C₁₈H₁₆ in P2₁/c by hybrid DFT (HSE06) => calculated minimum direct band gap 4.44 eV, calculated Eg (with SOC) 4.21 eV
BaP₃ in C2/m by DFT (r2SCAN) => conduction-band effective mass 0.49 mₑ
AgCd₂GaO₄ in I4̄2m by DFT (r2SCAN) => D(EF) 0.011 per eV per atom
ThHf₂N₄ in Cmcm by DFT (r2SCAN) => Hf NQCC (absolute value) 1149 MHz, frequency of the uppermost Hf NQR line 238 MHz
Pt₂Ga₂Al in P3̄m1 by DFT (r2SCAN) => product of resistivity and electron mean free path along the least favourable axis 23.4 ×10⁻¹⁶ Ω m²
C₆H₄PbS₂ in P2₁/c by r2SCAN+rVV10 => Pb 6s PDOS per atom integrated over occupied states 2.0, occupied Pb 6s band center relative to the valence band maximum -7.34 eV, Pb 6p PDOS per atom integrated over occupied states 1.5, C 2p PDOS per atom integrated over occupied states 3.1, H 1s PDOS per atom integrated over occupied states 0.7, occupied H 1s band center relative to the valence band maximum -6.57 eV
Pt₈Ga₂Si in C2/m by DFT (r2SCAN) => plasma frequency 3.43 eV, Fermi-surface rms average of vF 4.16 ×10⁵ m/s, figure of merit ρ0λ 19.3 ×10⁻¹⁶ Ω m², smallest principal plasma frequency 2.48 eV, largest intraband plasma frequency 3.96 eV, product of resistivity and electron mean free path along the most favourable axis 15.4 ×10⁻¹⁶ Ω m²
KMnPaO5 in C2/c by r2SCAN+U => Mn-projected spin moment magnitude from a calculation with spin-orbit coupling 2.45 μB, net spin magnetisation including spin-orbit coupling 3.00 μB per formula unit
Na₃PbCl₆ in R3̄ by r2SCAN+rVV10 => heat of formation -1.69 eV per atom
ScHf₂Ir₄Zn in R3̄m by DFT (r2SCAN) => Sc 3d PDOS per atom integrated over occupied states 1.9, centroid of the occupied Sc 3d PDOS (EF = 0) -3.60 eV, Hf 5d PDOS per atom integrated over occupied states 3.0, centroid of the occupied Hf 5d PDOS (EF = 0) -3.81 eV, Ir 5d PDOS per atom integrated over occupied states 8.1, centroid of the occupied Ir 5d PDOS (EF = 0) -3.54 eV
NdCuAl in P-62m by DFT (r2SCAN) => atomic volume 20.4 Å³/atom
PdPt₆In in P4/mmm by DFT (r2SCAN) => product of resistivity and electron mean free path along the least favourable axis 7.53 ×10⁻¹⁶ Ω m²
YPdIn₆ in P4/mmm by DFT (r2SCAN) => average Bader charge of Y 1.59 e, average Bader charge of Pd -0.87 e, average Bader charge of In -0.12 e
BaHgSiSe4 in Ama2 by r2SCAN+rVV10 => calculated minimum direct band gap 1.99 eV, calculated Eg (with SOC) 1.96 eV
BiSbS₃ in Pnma by r2SCAN+rVV10 => Sb NQCC (absolute value) 237 MHz, frequency of the uppermost Sb NQR line 70.9 MHz
WPt12Zn3 in P4/mmm by DFT (r2SCAN) => nearest-neighbour Pt–Zn distance 2.71 angstrom, closest Pt–Pt contact distance 2.74 angstrom, nearest-neighbour W–Pt distance 2.74 angstrom
Ba₃CaNp₂O₉ in C2/m by DFT (r2SCAN) => conduction-band density-of-states effective mass 9.9 mₑ, effective DOS Nc (T = 300 K) 7.8e+20 per cm³, spacing of the two lowest conduction bands in the spin channel of the CBM 0.02 eV, hole effective mass mh* 13 mₑ, valence-band density-of-states effective mass 10 mₑ, valence band effective density of states Nv at 300 K 8.1e+20 per cm³
Ra₂CoMoO₆ in Fm3̄m by r2SCAN+U => conduction-band effective mass 2.40 mₑ
HfMn₄B₂ in Cmmm by DFT (r2SCAN) => closest B–B contact distance 1.78 angstrom, nearest-neighbour Mn–B distance 2.22 angstrom, nearest-neighbour Hf–B distance 2.62 angstrom
Mg₂ZnIrO₆ in R3 by DFT (r2SCAN) => elastic stiffness constant C11 259 GPa, elastic stiffness constant C12 116 GPa, elastic stiffness constant C13 89.4 GPa, elastic stiffness constant C33 226 GPa, elastic stiffness constant C44 45.8 GPa, elastic stiffness constant C14 23.6 GPa
CoRh₆Ga₅ in Immm by DFT (r2SCAN) => Co 3d PDOS per atom integrated over occupied states 7.6, centroid of the occupied Co 3d PDOS (EF = 0) -2.47 eV, Rh 4d PDOS per atom integrated over occupied states 8.4, centroid of the occupied Rh 4d PDOS (EF = 0) -3.03 eV, Ga 4s PDOS per atom integrated over occupied states 1.0, centroid of the occupied Ga 4s PDOS (EF = 0) -8.03 eV
Li₂Ba₂US₅ in C2/m by DFT (r2SCAN) => largest magnetic moment from the spin density integrated over an atomic sphere 1.91 μB
Ru2GaGe in P4/mmm by DFT (r2SCAN) => Ru 4d partial density of states at the Fermi level per eV per Ru atom 0.75, Ga 4s partial density of states at the Fermi level per eV per Ga atom 0.042, Ga 4p partial density of states at the Fermi level per eV per Ga atom 0.093, Ge 4s partial density of states at the Fermi level per eV per Ge atom 0.038, Ge 4p partial density of states at the Fermi level per eV per Ge atom 0.10
CrCo2 in Cmcm by DFT (r2SCAN) => product of resistivity and electron mean free path along the least favourable axis 27.9 ×10⁻¹⁶ Ω m²